Simulation summary

monoclinic ZrO<sub>2</sub> [P2<sub>1</sub>/c], complex formed by Nb incorporated on the Zr sublattice and Si incorporated on the Zr sublattice, charge +1, atom: Nb with 7 O at 1.93 to 2.26 Å, part of the defect
functional: r²SCAN
ground-state Bader charge of Nb: 2.84 e

strontium-doped Hf<sub>0.5</sub>Zr<sub>0.5</sub>O<sub>2</sub>, antipolar orthorhombic phase (Pbca), 3.12% of cation sites doped, 1.56% of oxygen sites vacant as compensation, in-plane cell vectors of the polar phase's (001) plane scaled by +3% biaxial strain, own orientation of lowest energy, one special quasi-random Zr<sub>16</sub>Hf<sub>15</sub>SrO<sub>63</sub> cell
functional: r²SCAN+rVV10
remark: not checked against measurements
shortest cell edge in the pseudocubic setting: 4.907 Å
intermediate-length cell edge in the pseudocubic setting: 5.197 Å
length of the longest pseudocubic cell edge: 5.420 Å